Compound  Symmetry  Theory  Bulk modulus [GPa]  experimental value
monoclinic yttrium manganese chromium oxide Y2MnCrO6  P21/c, no. 14  DFT-r2SCAN  194  -
BaZnO2  P3121  r²SCAN+rVV10  96  -
tetragonal Mn-Pd-Zn compound MnPd3Zn12  P4/mmm, no. 123  DFT-r2SCAN  120  -
theta-alumina  -  r²SCAN+rVV10  207  Al2O3 (corundum, R-3c): bulk modulus = 254 GPa (polycrystal, 298 K)
monoclinic sodium oxalate  P21/c, no. 14  r²SCAN+rVV10  47  -
monoclinic Ag-Au-In compound Ag2Au2In  C2/m, no. 12  DFT-r2SCAN  112  -
hexagonal magnesium silicide Mg9Si5  P63/m, no. 176  DFT-r2SCAN  62  -
Mo2Te3Se  P3m1  r²SCAN+rVV10  42  -
triclinic lead iron fluoride Pb3Fe2F12  P-1, no. 2  r²SCAN+U  41  -
eta-carbide-type W3Co3N  -  DFT-r2SCAN  298  -
orthorhombic V-Al compound VAl  Cmmm, no. 65  DFT-PBEsol  154  -
hexagonal Sc-Fe-Al compound Sc2Fe3Al  P63/mmc, no. 194  DFT-r2SCAN  103  -
monoclinic sodium cerate  C2/c, no. 15  DFT-r2SCAN  69  -
orthorhombic dysprosium aluminum sulfide Dy2AlS  Cmcm, no. 63  DFT-r2SCAN  80  -
orthorhombic Mn-Fe-Ga compound Mn9Fe4Ga11  Cmmm, no. 65  DFT-r2SCAN  98  -
rhombohedral Mg5Se4S  R-3m, no. 166  DFT-r2SCAN  69  -
trigonal Ti9O2N4  P-3c1, no. 165  DFT-r2SCAN  231  -
monoclinic scandium titanium nitride ScTi2N2  C2/m, no. 12  DFT-r2SCAN  187  -
monoclinic tin telluride SnTe5  P2/m, no. 10  DFT-PBEsol  45  -
monoclinic yttrium chloride  C2/m, no. 12  r²SCAN+rVV10  13  -
rhombohedral Hf-Mn-Ir compound Hf2Mn3Ir  R-3m, no. 166  DFT-r2SCAN  139  -
CaCu3Ni4O12  Im-3  DFT-r2SCAN  220  -
cubic indium gallium arsenide In3GaAs4  P-43m, no. 215  r²SCAN+rVV10  22  -
monoclinic rubidium potassium aluminum oxide Rb2KAlO3  C2/m, no. 12  DFT-r2SCAN  43  -